Simulation summary

Al2 Mg1 O4 (I41/amd), Ag(Al), 1 in every 8 substituted by r²SCAN => length of lattice vector a 5.787 Å, lattice constant c 8.171 Å, ⟨d⟩ from the doped site to its 6 NNs 2.137 Å, atomic volume change ΔΩ/Ω0 3.791 %